the reaction O2* → 2 O* on Ru(0001) precovered with 1.9 acac per nm², 1.59 nm² cell, acac: acetylacetonate
functional: harmonic transition-state theory on rev-vdW-DF2
remark: this method missed its lab check on clean surfaces' barriers; an adsorbed state may be short-lived; no saddle, as the path falls straight to the products
base-10 logarithm of the forward reaction rate constant in s⁻¹ at 200 °C: 10.5
base-10 logarithm of the forward reaction rate constant in s⁻¹ at 300 °C: 10.9
base-10 logarithm of the forward reaction rate constant in s⁻¹ at 400 °C: 11.2

CH2CC* dissociation to CHCC* + H* at the (111) surface of molybdenum
functional: harmonic transition-state theory on optB88-vdW//rev-vdW-DF2
remark: the same calculation in rev-vdW-DF2 missed its lab check on barriers
base-10 logarithm of the forward reaction rate constant in s⁻¹ at 200 °C: 6.1
base-10 logarithm of the forward reaction rate constant in s⁻¹ at 300 °C: 7.4
base-10 logarithm of the forward reaction rate constant in s⁻¹ at 400 °C: 8.2
log10 of the reverse rate constant in s⁻¹ at 300 °C, per site at unit coverages: 6.0